- Ba1 In1 Pd1 Sn2, film with its surfaces parallel to the (100) planes, ~10 Å thick, indexed on the ordered crystal's axes, outermost In replaced by Cd: PBEsol+DMFT largest lasting moment of a d shell in the paramagnet 0.006 μB, largest instantaneous moment of a d shell 0.604 μB, mass enhancement of the quasiparticles 1.001
- tetragonal As1 In4 P2 Sb1 (I-4), silicon-on-phosphorus substitution (site 1 of 2), substitution level 1/10: DFT-PBEsol substitution energy 1.4 eV
- tetragonal N5 Nb4 (I4/m), silver-on-niobium substitution, substitution level 1/16: DFT-r2SCAN lattice constant a 6.946 Å, lattice constant c 4.278 Å, mean distance from the doped site to its 6 nearest neighbours 2.346 Å, change in volume per atom 1.881 %
- tetragonal Pd1 Sr1 Te1 (I41md): PET-OMAD-S (machine-learned potential) shear modulus (Hill average) 22.61 GPa, Young's modulus (Hill average) 60.24 GPa, elastic constant C11 87.74 GPa, elastic constant C12 30.98 GPa, elastic constant C13 47.28 GPa, elastic constant C33 131.9 GPa